Calculated properties

Within DFT-r2SCAN, rhombohedral Ga2AlBP4 (#160) (-1.5% biaxial strain in the (11-20) plane) (remark: without LO-TO splitting) is found to have a top optical phonon of 745 cm⁻¹.
orthorhombic MgGaAsO (#29) was studied in MACE-MPA-0 (machine-learned potential) (remark: without LO-TO splitting), where its top optical phonon equals 373 cm⁻¹.
Within DFT-PBEsol, cubic HfMnAuRh (#216) (remark: without LO-TO splitting) is found to have a top optical phonon of 179 cm⁻¹.
tetragonal strontium orthosilicate (#139) was studied in DFT-r2SCAN (remark: without LO-TO splitting), where its top optical phonon equals 622 cm⁻¹.
W3S8O (Cmmm) (at 2 GPa) was studied in DFT-r2SCAN (remark: without LO-TO splitting), where its top optical phonon equals 531 cm⁻¹.
Within DFT-HSE06, orthorhombic Cr3Ru (#71) (remark: without LO-TO splitting) is found to have a top optical phonon of 334 cm⁻¹.
trigonal Pt2NiSi6 (#164) was studied in DFT-PBEsol (remark: without LO-TO splitting), where its top optical phonon equals 366 cm⁻¹.
Co2Ni3Ag (P4/mmm) (-0.75% biaxial strain in the (001) plane) was studied in EAM (force field) (remark: without LO-TO splitting), where its top optical phonon equals 298 cm⁻¹.